Simulation summary

bare Ru(0001) slab, trichloro(cyclopentadienyl)hafnium adsorbed on a full inhibitor layer of acetic acid (bound by AcOH → C2H3O2* + ½ H2; 7.6 per nm²), A = 1.57 nm², P = 10 Pa | transition-state theory on optB88-vdW//r2SCAN+rVV10 (remark: not checked against measurements; with estimated vibrations) | log10 of the equilibrium fractional coverage by the intact molecule, ignoring reactions (250 °C) -9.4
methylated amorphous SiO₂ with 2.8 Si-CH₃/nm² and 1.4 OH/nm² (model of SiOCH), H2O adsorbed on a full inhibitor layer of (dimethylamino)trimethylsilane (bound by SiMe3(NMe2) + H* → SiC3H9* + C2H7N; 0.7 per nm²), supercell area of 1.45 nm² | HSE06-D3(BJ)//r2SCAN+rVV10 (remark: r2SCAN+rVV10 missed its lab check on layers' densities and losses; one patch of a glass that a learned potential made; the slab may have a lower form) | molecular adsorption energy (negative if bound) -0.30 eV
amorphous In-Ga oxide (In:Ga = 1:1), In atom (neighbours O at 2.08, 2.09, 2.21, 2.22, 2.23 and 2.34 Å; nearest metal In at 3.14 Å; 4.95 Å from the defect) at an O vacancy (charge +1; the missing O was bonded to 3 Ga; nearest metals Ga at 1.9 Å, Ga at 2.1 Å, Ga at 2.3 Å, Ga at 3.3 Å and In at 3.4 Å) | r²SCAN (remark: not checked against measurements; a learned potential made the glass; the structure isn't a minimum in HSE06; it may ionize in a larger cell; this method's Ga and In couplings were 30 to 70% too small in two measured radicals; the isotropic part lacks core polarization; this form is never the stable one in HSE06) | isotropic ¹¹⁵In hyperfine coupling 119 MHz | principal ¹¹⁵In hyperfine value (smallest in size) 115 MHz | principal ¹¹⁵In hyperfine value (middle in size) 116 MHz | principal ¹¹⁵In hyperfine value (largest in size) 125 MHz
SiI₃N(CH₃)₂ on the Si-terminated (110) surface of Mo₃Si | rev-vdW-DF2 (remark: an adsorbate has partly split) | shortest bond from adsorbate N to surface Si 1.99 Å | shortest bond from adsorbate Si to surface Si 2.70 Å | shortest bond from adsorbate I to surface Mo 2.88 Å | shortest bond from adsorbate I to surface Si 2.66 Å | longest C-N bond length within the adsorbate 1.50 Å | N-Si bond length within the adsorbate 2.04 Å